Computed values

Formula, Space group, System, Theory, Calculated E_g [eV], expt.
cadmium monosulfide, #194, -, HSE06@PBE, 1.7, CdS (P63mc): band gap = 2.5 eV (298 K)
Al2PAs, #115, +4.5% shear strain between [100] and [001], GGA-PBEsol, 0.9, -
Nb3MoS8, P-6m2, -, LDA, 0.0, -
mercuric phosphide, #206, -, HSE, 0.0, -